DFT results

elementary step NH3* + Cl* → NH2* + HCl* on Mo(321)
functional: optB88-vdW//rev-vdW-DF2
remark: the same calculation in rev-vdW-DF2 missed its lab check; the barrier may be too low, as DFT didn't follow the whole path
activation barrier from the separately adsorbed reactants: 2.25 eV

the reaction Ru(PhEt)(chd)* + O* → Ru(cyclo[C(CHCH3)CHCHCHCHCH])(chd)* + OH* on Ru(0001), PhEt: ethylbenzene, chd: 1,3-cyclohexadiene
functional: r2SCAN+rVV10//rev-vdW-DF2
remark: the same calculation in rev-vdW-DF2 missed its lab check
activation barrier from the separately adsorbed reactants: 1.51 eV

reaction Rh(acac)(cod)* + O* → Rh(cod)* + CH3C(O)2CHC(CH3)O* on Rh(111), acac: acetylacetonate, cod: 1,5-cyclooctadiene
functional: RPBE//rev-vdW-DF2
remark: the saddle is only one stage's, and another may be higher; DFT didn't follow the whole path
activation barrier from the separately adsorbed reactants: 1.15 eV

elementary step CH2* + O* → CH* + OH* on Ir(211)
functional: r2SCAN+rVV10//rev-vdW-DF2
remark: the same calculation in rev-vdW-DF2 missed its lab check
activation barrier from the separately adsorbed reactants: 1.68 eV